Calculated properties

With HSE, we obtain for orthorhombic Ga4NSb3 (#25) a density of states within about 0.2 eV of the Fermi level of 0.070 states/eV per atom. Calculations on MgZnSe2 (I-42d) with HSE06+BSE yield a refractive index at 589 nm with excitons of 2.644.